Simulation summary

Within PBEsol on HSE06 geometries, an N vacancy (charge +1; 1.5 Å into the Al0.25Ga0.75N from the interface at the Ga face (0001) of Al0.25Ga0.75N; nearest its centre are O at 0.1 Å, Al at 1.9 Å and Ga at 2.0 Å) in a stack of Al2O3/Al0.25Ga0.75N(0001) (remark: atoms' shifts narrowly missed their lab check; one small model of the interface; the glass has partly ordered; includes a wider rearrangement of the stack; atoms move off their sites) is found to have an initial-state N 1s binding-energy shift caused by the defect (mean over 2 atoms 3.1 Å from the defect's centre, the lower in value of 2 sorts there) of 0.17 eV, an initial-state N 1s binding-energy shift caused by the defect (mean over 3 atoms 3.1 Å from the defect's centre, the higher in value of 2 sorts there) of 0.24 eV, an initial-state N 1s binding-energy shift caused by the defect (one atom 3.2 Å from the defect's centre, the 3rd highest in value of 3 sorts there) of -0.05 eV, an initial-state N 1s binding-energy shift caused by the defect (one atom 3.2 Å from the defect's centre, the 2nd highest in value of 3 sorts there) of 0.19 eV, an initial-state N 1s binding-energy shift caused by the defect (one atom 3.2 Å from the defect's centre, the highest in value of 3 sorts there) of 0.26 eV and an initial-state O 1s binding-energy shift caused by the defect (one atom 3.3 Å from the defect's centre) of 0.09 eV.

Interstitial B (2.4 Å into the amorphous HfO2 from the electrode's outer plane; nearest its centre are B at 0.0 Å, O at 1.4 Å and O at 1.4 Å) in a stack of amorphous HfO2 sandwiched between TiN(001) electrodes with 5.2 additional O atoms/nm² was studied in PBEsol on r2SCAN geometries (remark: atoms' shifts narrowly missed their lab check; one small model of the interface; the stack has a lower, rebuilt form; includes a wider rearrangement of the stack), where its initial-state N 1s binding-energy shift caused by the defect (one atom 3.3 Å from the defect's centre) equals 0.13 eV, its initial-state O 1s binding-energy shift caused by the defect (one atom 3.3 Å from the defect's centre) equals 0.03 eV, its initial-state Hf 4f binding-energy shift caused by the defect (one atom 3.4 Å from the defect's centre) equals 0.36 eV and its initial-state O 1s binding-energy shift caused by the defect (one atom 3.5 Å from the defect's centre) equals -0.37 eV.

Within PBEsol on HSE06 geometries, an N vacancy (charge +3; 2.3 Å into the amorphous Si3N4 from the interface at the N face (000-1) of Al0.25Ga0.75N; nearest its centre are N at 1.7 Å, Si at 2.2 Å and Si at 2.3 Å) in a stack of Si3N4/Al0.25Ga0.75N structure with polar interfaces (remark: atoms' shifts narrowly missed their lab check; one small model of the interface; includes a wider rearrangement of the stack) is found to have an initial-state N 1s binding-energy shift caused by the defect (one atom 1.7 Å from the defect's centre) of 1.28 eV, an initial-state Si 2p binding-energy shift caused by the defect (one atom 2.2 Å from the defect's centre) of 0.48 eV, an initial-state Si 2p binding-energy shift caused by the defect (one atom 2.3 Å from the defect's centre) of 0.92 eV, an initial-state Si 2p binding-energy shift caused by the defect (one atom 2.5 Å from the defect's centre) of 0.68 eV, an initial-state N 1s binding-energy shift caused by the defect (one atom 2.6 Å from the defect's centre) of -0.95 eV and an initial-state N 1s binding-energy shift caused by the defect (one atom 2.7 Å from the defect's centre) of 1.00 eV.